When indium gallium aluminum phosphide (InGa4Al3P8) in R3m is calculated with r2SCANh+SOC, the calculated VBM–CBM gap is 1.79 eV.